formula & space group & theory & density [g cm⁻³] & formation energy ΔE$_{cp}$ relative to the most competing phases [meV/atom] & cohesive energy [eV/atom] \\
\hline
trigonal Ca$_2$MgO$_3$ & P-3m1, trigonal & r2SCAN & 3.45 & 80 & 5.46 \\